Computed values

formula; symmetry; system; method; remark; energy of formation [eV]
LiBaP; P6̄m2; neutral vacancy on the P sublattice (V(P)), vs. pure elements, 54 atoms/cell; DFT-LDA; doubtful: it includes the strain energy of another functional's geometry; 3.31
RuPtNi₂Al₂; P4mm; neutral vacancy on the Ru sublattice (V(Ru)), vs. pure elements, 24 atoms/cell; DFT (PBEsol); -; 1.19
KZnB₃O₆; P1̄; neutral vacancy on the O sublattice (V(O)) (site 6 of 6), vs. pure elements, 44 atoms/cell; r2SCAN meta-GGA; -; 6.21
SiP₂O₇; P2₁/c; neutral vacancy on the O sublattice (V(O)) (site 3 of 4), vs. pure elements, 40 atoms/cell; PBEsol+D3(BJ); doubtful: it includes the strain energy of another functional's geometry; 4.67